DFT results

r2SCAN-L gives a neutral N interstitial in Hf2Zr3C2N3 in Cm (30-atom cell, from the pure elements) (remark: doubtful: it includes the strain energy of another functional's geometry) an E_form of 2.15 eV.
r²SCAN gives a neutral vacant O site (VO) (next to 3 In and 1 Zn) in CdZnIn4O8 in C2/m (pure-element reservoirs, 28-atom supercell) an E_form of 3.81 eV.
PET-MAD-S 1.6 (machine-learned potential) gives a (10-10) slab of Sc6IrAs2 in P-62m (6.3 Å thick film) a surface energy γ of 1.08 J/m².
HISS predicts that a (110) slab of Pt4PdZn5 in P4/mmm (8.0 Å thick film) (remark: doubtful) has a near-Fermi-level density of states (DOS, window half-width ≈ 0.2 eV) of 0.273 states/eV per atom.
r²SCAN predicts that Sr3PtAl3Sn2 in P-62m has a near-Fermi-level density of states (DOS, window half-width ≈ 0.4 eV) of 0.426 states/eV per atom.
HSE06 predicts that a neutral vacant Al site (VAl) (10-fold site) in CaFe4Al8 in I4/mmm (pure-element reservoirs, 26-atom supercell) (remark: doubtful: it includes the strain energy of another functional's geometry) has an E_form of 1.96 eV.
r2SCAN+D3(BJ) gives Sc substituting for Zr in Zr2Ag3 in I4/mmm (1 in 10) a near-Fermi-level density of states (DOS, window half-width ≈ 0.4 eV) of 0.443 states/eV per atom.
SG4 gives ZrTi3V8N4 in I4mm a mean atomic volume of 11.8 Å3/atom.
BLYP predicts that a neutral vacant As site (VAs) in CaSnAs2O8 in C2/m (simulation box of 48 atoms) has a cell spin magnetic moment of 1.001 μ_B and a largest single-site spin moment (m_max) of 0.339 μ_B.
HISS predicts that Sn2Te3S in Fmm2 has a calculated band gap of 0.79 eV.
BEEF-vdW predicts that a (100) slab of CaNiSi3 in I4mm (4.0 Å thick film) has an electron work function of 4.33 eV.
r2SCAN+SOC gives NbPd5Ag2 in Fmmm a calculated band gap of 0.00 eV.
r²SCAN gives a neutral vacant Cu site (VCu) in WMo3Cu2Al10 in Cmmm (simulation box of 32 atoms) a mean outward displacement of first-shell atoms from the defect site of -0.015 Å and a largest displacement of a host atom of 0.021 Å.
PET-OMAD-S (machine-learned potential) predicts that NbV2Ru6Zn3 in Immm has a mean atomic volume of 13.4 Å3/atom.
PBEsol+DMFT gives the (100) surface of Sr2Ag2NiO2Se2 in I4/mmm (7.9 Å film) a largest long-lived d-shell local moment in the paramagnetic state of 1.624 μ_B and a largest instantaneous d-electron local moment of 1.721 μ_B.
HSE06+D3(BJ) predicts that a Cl atom occupying a S lattice site (ClS) (site 1 of 3) in HfSnS3Se in P-1 (site fraction 1/12) (remark: doubtful: it includes the strain energy of another functional's geometry) has a substitution energy of 0.24 eV.
PBEsol+DMFT gives the (100) surface of Y5NiSe4 in I4/m (8.9 Å film) a largest long-lived d-shell local moment in the paramagnetic state of 0.047 μ_B, a largest instantaneous d-electron local moment of 1.007 μ_B and a quasiparticle mass enhancement 1/Z of 1.022.
HSE06 predicts that Cd4SeTe3 in Amm2 has a conduction-band effective mass of 0.10 m0.
HSE03 gives a (11-20) slab of Ir3Pt in R-3m (8.2 Å thick film) (remark: doubtful: it includes the strain energy of another functional's geometry) a surface energy γ of 2.85 J/m².
BEEF-vdW predicts that the (001) surface of Cs4RuO4 in I4/m (5.9 Å film) (remark: not the ground state; doubtful: it includes the strain energy of another functional's geometry) has a surface energy γ of 0.19 J/m².
r²SCAN gives a neutral N interstitial in Co2PtNi in P4/mmm (32-atom cell, from the pure elements) an E_form of 0.71 eV.
MACE-MPA-0 (machine-learned potential) predicts that a (100) slab of U2Co2In in P4/mbm (3.7 Å thick film) has a surface energy γ of 1.58 J/m².
r2SCAN+D3(BJ) gives SnTa2S6 in P-1 a ρ_calc of 6.061 g/cc, a mean nearest-neighbour distance of 2.498 Å and an avg. distance from Sn to its 4 NNs of 2.711 Å.
r²SCAN gives a (11-20) slab of ordered Hg0.5Zn0.5O in R-3m (4.8 Å thick film) a calculated minimum vertical band gap of 1.657 eV.